DFT results

Task: estimate the r²SCAN result for Ti3TcO8 in C222, #21.
Answer: bulk modulus K 190 GPa